* Ga$_2$GeLi$_2$Si (space group #115): vdW-DF-C09 LiGaSi–LiGaGe mixing energy (F$\bar{4}$3m endmembers as reference) 2.227 meV per atom